First-principles data

With HISS + one-dimensional multiphonon theory with HSE06 coupling, we obtain for S on O's site next to a vacancy of O in monoclinic HfO2 (space group P21/c) (on the O site with 3 Hf neighbours at a mean 2.08 Å and the O site with 3 Hf neighbours at a mean 2.08 Å, net spin 0 μB at charge +2 and 1 μB at charge +1, in a metastable form at charge +1) (remark: it has rearranged away from the named sites; from an extrapolated curve; near or past the s-wave limit, so it only shows fast capture; depends on where the coupling is taken; such values missed their lab check badly, and real capture can be far faster) a direct non-radiative multiphonon capture cross-section for electrons at 300 K, defect initially in charge state +2 of 2.5e-14 cm². With hybrid DFT (HSE06), we obtain for an Y_Al-C_Al pair in α-aluminum oxide (charge 0, spin 1/2, about C1 symmetry, nucleus: Al with 6 O at 1.78 to 2.18 Å, 3.16 Å from the atom with the most spin, mean of 2 alike) a spin-up minus spin-down electron count in the atom's Voronoi cell of 0.007 electrons, a site-projected net spin of s character (PAW sphere) of 0.002 electrons, an atomic p spin population ρ_p (PAW sphere) of 0.002 electrons and a N_d↑ − N_d↓ in the atom's PAW sphere of 0.001 electrons.